r2SCAN+rVV10 gives tetragonal Al$_2$AsSe$_4$ [P4/nnc, tetragonal] an average QTAIM charge of Al of 2.22 e, an average QTAIM charge of As of 0.50 e and an average QTAIM charge of Se of -1.24 e.